First-principles data

LuSeO3Cl (Pnma) was studied in r2SCAN, where its elastic constant (C11) equals 42.7 GPa, its elastic constant (C12) equals 13.9 GPa, its elastic constant (C13) equals 40.4 GPa, its elastic constant (C22) equals 177 GPa, its elastic constant (C23) equals 28.6 GPa and its elastic constant (C33) equals 127 GPa.

Within r2SCAN, Ir7Rh2Y3 (R-3m) is found to have an elastic constant (C11) of 353 GPa, an elastic constant (C12) of 178 GPa, an elastic constant (C13) of 137 GPa, an elastic constant (C33) of 381 GPa, an elastic constant (C44) of 49.9 GPa and an elastic constant (C14) of 18.9 GPa.

Within r2SCAN, TiHf5C6 (C2/m) is found to have an elastic constant (C46) of 7.3 GPa.

Fe3MnSi4 (R3) was studied in r2SCAN, where its elastic constant (C15) equals -2.8 GPa.

Within r2SCAN, PdSi3P2 (P1) is found to have an elastic constant (C44) of 77.1 GPa, an elastic constant (C55) of 111 GPa, an elastic constant (C66) of 97.3 GPa, an elastic constant (C14) of 10.3 GPa, an elastic constant (C15) of 4.3 GPa and an elastic constant (C16) of -13.2 GPa.

In2MnSeS3 (P1) was studied in r2SCAN+rVV10, where its elastic constant (C11) equals 45.8 GPa, its elastic constant (C12) equals 29.6 GPa, its elastic constant (C13) equals 29.8 GPa, its elastic constant (C22) equals 45.6 GPa, its elastic constant (C23) equals 29.5 GPa and its elastic constant (C33) equals 51.7 GPa.

C30H24CdN4O8 (P-1) was studied in r2SCAN+rVV10, where its elastic constant (C11) equals 37.9 GPa, its elastic constant (C12) equals 16.0 GPa, its elastic constant (C13) equals 23.8 GPa, its elastic constant (C22) equals 16.5 GPa, its elastic constant (C23) equals 15.8 GPa and its elastic constant (C33) equals 38.6 GPa.

GaY4S2 (Cmcm) was studied in r2SCAN, where its elastic constant (C44) equals 28.6 GPa, its elastic constant (C55) equals 43.8 GPa and its elastic constant (C66) equals 70.4 GPa.